First-principles data

Task: estimate the rev-vdW-DF2 result for C2H2(ads) on IrSi(011) (b < a < c setting) with outermost Si layer.
Answer: minimum adsorbate–surface C–Si distance 1.88 Å, minimum adsorbate–surface C–Ir distance 2.26 Å, carbon–hydrogen bond length in the adsorbate 1.10 Å and adsorbate C–C bond length 1.42 Å

Task: estimate the ωB97X-D3(BJ) result for gaseous SiH3(CH2SiMe3)⁺ (doublet, cation of: (trimethylsilylmethyl)silane).
Answer: central Si partial charge (Hirshfeld) 0.42 e, lowest partial atomic charge (Hirshfeld) on a lone hydrogen attached to the central silicon -0.04 e, max. Hirshfeld charge per terminal H on central Si -0.02 e, Hirshfeld charge on the trimethylsilylmethyl ligand 0.68 e, Hirshfeld spin population on the central Si atom 0.11 and minimum Hirshfeld spin population on a terminal H atom bonded to the central Si 0.00

Q: What does RPBE//rev-vdW-DF2 give for BH3 adsorbed on the Ru (10-15) facet (remark: the same calculation in rev-vdW-DF2 missed its lab check)?
A: The E_ads (negative if bound) is -2.26 eV.

Q: What does CCSD(T)//ωB97X-D3(BJ) give for the gas-phase dissociative electron attachment e⁻ + nPrCOOH → CH3CH2CHC(O)OH⁻ + H (parent molecule: butyric acid) (remark: not checked against measurements)?
A: The thermodynamic energy threshold E_thr at 0 K is 2.37 eV.

Task: estimate the r2SCAN on r2SCAN+rVV10 geometries result for the reaction Ta-O + NH3 → Ta-NH2 + H-O of one molecule with one Ta-O bond in amorphous-phase Ta2O5 (at one Ta–O–Ta linkage of 153°, 1.92 Å breaking bond selected for a low-energy final state, target Ta bonded to 5 O, leaving O to 2 Ta) (remark: not checked against measurements; a learned potential made the glass; the search is unsure in glasses with a metal).
Answer: pre-reaction complex (PRC) formation energy from the free gas molecule and the empty glass host -0.49 eV

Q: What does r2SCAN ΔSCF on r2SCAN+rVV10 geometries give for an O atom (in ClMoO2; bonded to Mo, and to W of the surface) of the adsorbed product of the step MoO2Cl2 → MoO2Cl* + Cl* on bare W(110) slab (θ = 0.88 nm⁻²) (remark: not checked against measurements; the product may have lower forms)?
A: The O 1s XPS chemical shift referenced to O bonded to Mo in the free MoO2Cl2 molecule after addition of the adsorbate-free surface's work function is -3.55 eV, the initial-state contribution to the O 1s core-level shift relative to O bonded to Mo in gas-phase MoO2Cl2, with the work function of the adsorbate-free surface added is -0.56 eV and the final-state term of ΔBE(O 1s) vs. O bonded to Mo in gas-phase MoO2Cl2, after adding the work function Φ of the adsorbate-free surface is -2.99 eV.

Q: What does LAK + Boltzmann transport give for thin Al2O3 layer, melted and quenched, on top of an fcc-Rh(111) surface (layer atom density 50 per nm², sample mean (N = 2), simulation cell area 100 Å²) (remark: the same calculation in r2SCAN missed its lab check; a learned potential made the layer)?
A: The diffuse scattering fraction 1 - p (0 for specular scattering) is 0.845 and the Δρ·d per surface, thick-film limit is 4.37 μΩ cm nm.

Q: What does transition-state theory on HSE06-D3(BJ)//r2SCAN+rVV10 give for the reaction O-[C3H9Si]* + Hf(NMe2)4 → O-Hf(NMe2)3* + [C3H9Si]NMe2 (Hf(NMe2)4 = tetrakis(dimethylamido)hafnium) at a full inhibitor layer of (dimethylamino)trimethylsilane (bound by SiMe3(NMe2) + H* → SiC3H9* + C2H7N; 2.7 per nm²) on amorphous WO3 with 4.1 OH/nm² (model of the native oxide on W) (at a gas pressure of 10 Pa, in a 1.46 nm² simulation cell) (remark: not checked against measurements; a lower path may exist; a surface atom is drawn up, over an unknown barrier; an unconfirmed saddle; one patch of a glass that a learned potential made; with estimated vibrations)?
A: The lg(r_net / s⁻¹) per site, competing pathways excluded, T = 150 °C is -25.2, the lg(r_net / s⁻¹) per site, competing pathways excluded, T = 250 °C is -21.5 and the lg(r_net / s⁻¹) per site, competing pathways excluded, T = 350 °C is -18.9.

Task: estimate the HSE result for Si on F's site in CaF2 (Fm-3m).
Answer: ZPL energy for hole capture by the +2 charge state 5.44 eV, dFC (hole capture, initial charge state +2) 2.87 eV, avg. phonon energy (h⁺ capture at q = +2) 35 meV, S (Huang–Rhys, lower bound) for h⁺ capture at q = +2 83.1, classical activation energy for non-radiative capture of a hole by the defect with charge +2 0.57 eV and PL peak position for radiative hole capture by the +2 charge state 2.56 eV

Task: estimate the ωB97X-D3(BJ) result for the gas-phase reaction MoH2Cp2 + Si(OH)2(OSiH3)2 → MoH(OSi(OH)(OSiH3)2)Cp2 + H2 (second reactant: a molecular model of a geminal silanol; surface modeled: silica).
Answer: Mo–O internuclear separation for the new bond in the first-listed product 2.07 Å, BO_Mayer(Mo–O) of the new bond in product 1 0.58, q_Hirshfeld(Mo) in product 1 0.51 e, interatomic distance for the second product's new H-H bond 0.76 Å and Mayer bond order of the newly formed hydrogen–hydrogen bond in the second product 1.00

Task: estimate the rev-vdW-DF2//r2SCAN+rVV10 result for the reaction NH2* + aniline → NHPh* + NH3 (surface group's replacement) on AlN(10-10), with one NH2 on each top Al and one H on each top N (0.93 nm² cell) (remark: not checked against measurements).
Answer: binding energy of the reactant to the surface (negative if bound) -0.56 eV, E(separated products) − E(separated reactants) -0.17 eV, ΔE from infinitely separated reactants to infinitely separated products for the best of the sites tested -0.25 eV and reaction energy ΔEr before product desorption, referenced to the separated reactants 0.96 eV

Q: What does GGA-PBEsol give for the band of the bend of SiH bonded to three Si (2 modes per cell) at the reacting site after the step Si2H6(g) → Si2H5* + H* (at two bonded surface atoms (bare Si and bare Si)) on Si(110) slab with H atoms on the remaining surface sites (cell area 1.3 nm²) (remark: not checked against measurements; the product may have lower forms)?
A: The out-of-plane IR intensity per cell is 1.1 km/mol.

Q: What does PBE0-D3(BJ) give for gaseous RuBr4?
A: The Ru-Br bond length (central atom to ligand) is 2.306 Å, the intrinsic atomic orbital charge on the central Ru is 0.75 e and the QTAIM charge on the central Ru is 0.98 e.

Q: What does r²SCAN give for an O atom (neighbours Zn at 1.90 Å (which has 3 O), Zn at 1.98 Å (4 O), Zn at 1.98 Å (4 O), Zn at 2.07 Å (4 O); 2.48 Å from the defect) at an O vacancy holding one H (charge +1; as H on metal; the missing O was bonded to 1 In, 1 Ga and 2 Zn; nearest metals Ga at 1.7 Å, Zn at 2.1 Å, Zn at 2.3 Å, In at 2.8 Å and Ga at 3.5 Å) in amorphous In-Ga-Zn oxide (In:Ga:Zn = 1:3:2) (remark: not checked against measurements; a learned potential made the glass; without the cell's charged background, about 0.2 eV higher per unit of positive charge; with the core hole its sign may differ)?
A: The initial-state chemical shift of the O 1s binding energy from its mean in the defect-free film is -0.03 eV and the initial-state O 1s core-level binding energy shift relative to the same atom in the defect-free structure is 0.63 eV.

Task: estimate the PBE0-D3(BJ) result for gaseous MoCpH(CO)3.
Answer: molecular dipole moment 4.08 D, E(HOMO) -6.60 eV, calculated HOMO/LUMO gap, ΔEH-L 5.54 eV, ZPE correction to the electronic energy 308.8 kJ/mol, S° at T = 298 K 453 J/(mol K) and strongest IR band position (harmonic) 2051 cm-1

Task: estimate the r2SCAN+rVV10 result for a gain peak (mostly the symmetric C-H stretch of CH3 bonded to C) in the infrared difference spectrum (after less before, reacting groups only, field normal to the surface, 20 cm-1 line width) of the step O-H* + Ru(EtCp)(dmpd) → O-Ru(EtCp)* + Hdmpd (dmpd = 2,4-dimethylpentadienyl) on alpha-cristobalite SiO2 (101) surface carrying 4.9 × 10¹⁴ single silanols/cm² (cell area 1.6 nm²) (remark: not checked against measurements; the product may have lower forms).
Answer: increase in IIR per cell, reported as one line of the same peak amplitude 1.4 km/mol